[r²SCAN] Zn2Mg2S3Te(010) surface (Cm), film thickness 10.0 Å: ionisation energy = 6.08 eV
[GGA-PBEsol] Cu2SrSe2(11-20) surface (P-3m1), film thickness 4.1 Å: ionisation energy = 3.87 eV
[rVV10] RuSeTe(001) surface (P213), film thickness 12.3 Å: ionisation energy = 5.00 eV
[r2SCAN+D3(BJ)] alpha-ZrI2, sheet, 2-layer stack: ionisation energy = 4.18 eV
[r2SCAN+rVV10] SnMn2F6(11-20) surface (P-31m), film thickness 8.3 Å: ionisation energy = 5.38 eV
[r²SCAN] Li3Cs2Br5(010) surface (C2/m), film thickness 4.3 Å: ionisation energy = 6.79 eV
[optB88-vdW] Rb2SiF6 (Fm-3m), (110) surface, 8.9 Å film: ionisation energy = 8.13 eV
[HSE] InBSb2(11-20) surface (P3m1), film thickness 6.1 Å (remark: doubtful: this k-mesh is coarse for a metal): ionisation energy = 4.12 eV
[HSE] HgCd3S2Se2(11-20) surface (R3m), film thickness 4.2 Å: ionisation energy = 6.28 eV
[GGA-PBEsol] Al5PAsSb3(11-20) surface (R3m), film thickness 6.3 Å: ionisation energy = 5.10 eV
[r²SCAN] TeO3, sheet: ionisation energy = 9.63 eV
[HSE] La2S3(010) surface (C2/m), film thickness 18.9 Å: ionisation energy = 5.55 eV
[HSE] Al2Ga2NP3(010) surface (Cm), film thickness 3.7 Å: ionisation energy = 6.41 eV
[PBEsol+D3(BJ)] AgSCO3F3 (R-3), sheet, 2 layers: ionisation energy = 6.20 eV
[HSE] NiIrSr2O6(100) surface (I4/m), film thickness 5.5 Å: ionisation energy = 5.52 eV
[HSE12] CdCl2-type NiO2, sheet, 1-layer: ionisation energy = 10.21 eV